Calculated properties

hybrid DFT (HSE06) gives the Si(Hf)–V(O) center in m-hafnium dioxide (q = +1, S = 1/2, 3-fold coordinated O site with a mean Hf–O distance of 2.08 Å, approximate C1 symmetry) (remark: this charge is never the stable one) a total spin-up minus spin-down population of the Hf atoms of 0.64 electrons, a total spin-up minus spin-down population of the O atoms of 0.35 electrons and a total spin-up minus spin-down population of the Si atoms of 0.01 electrons.